Computed values

Within HSE06, the (10-10) surface of MgSc2Hf (R-3m, no. 166) (5.5 Å film) is found to have a calculated energy band gap of 0.00 eV.
A slab model of the (010) surface of Ce2Ru2Al (about 10 Å thick, with La for the outermost Ce) was studied in HSE06, where its calculated energy band gap equals 0.00 eV.
Within HSE06, the (100) surface of LaRuFeP2 (I-4m2) (5.9 Å film) is found to have a calculated energy band gap of 0.00 eV.
Within optB88-vdW, ordered Na0.5Li0.5O (P-6m2, no. 187) is found to have a calculated energy band gap of 1.48 eV.
Within B3PW91, ScIn2CrO6 (R3, no. 146) is found to have a calculated energy band gap of 3.66 eV.
The (110) surface of TiVCrMn (P4mm) (4.1 Å film) was studied in HSE12s, where its calculated energy band gap equals 0.00 eV.
Within HISS, the (001) surface of Ti3Zn2O (P4132, no. 213) (6.7 Å film) is found to have a calculated energy band gap of 0.00 eV.
Within HSE06, In3SnBi (C2/m) is found to have a calculated energy band gap of 0.00 eV.
Within HISS, the (110) surface of Fe2PtPdNi2 (P4/mmm, no. 123) (3.7 Å film) is found to have a calculated energy band gap of 0.00 eV.
A slab model of the (100) surface of AgBS2 (about 13 Å thick (on the ordered crystal's own axes)) was studied in HSE06, where its calculated energy band gap equals 2.38 eV.
The (100) surface of Hf3CoGe2 (Pnma, no. 62) (15.8 Å film) was studied in r2SCAN, where its calculated energy band gap equals 0.00 eV.
The (001) surface of CsAgS3 (C2/c, no. 15) (10.3 Å film) was studied in r²SCAN+D3(BJ), where its calculated energy band gap equals 1.79 eV.